Simulation summary

compound	symmetry	theory	remark	formation energy [eV/atom]
K3NaTa2Nb2O12	P-4m2, #115	LAK	doubtful: it includes the strain energy of another functional's geometry	-2.94
HfTa2O6	P-3m1	DFT-r2SCAN	doubtful: it includes the strain energy of another functional's geometry	-2.99
Hg2AlIn3Se8	C2	PET-OMAD-S (machine-learned potential)	-	-0.49
Ge5Si9	R3m, #160	SCAN	doubtful: it includes the strain energy of another functional's geometry	0.03